Calculated properties

amorphous InGaZnO4, O atom (neighbours Ga at 1.88 Å (which has 5 O), Zn at 1.93 Å (5 O), In at 2.13 Å (6 O)), defect-free quenched configuration #7 | r2SCAN (remark: not checked against measurements; a learned potential made the glass) | initial-state O 1s core-level binding energy shift relative to the O average in the defect-free film -0.89 eV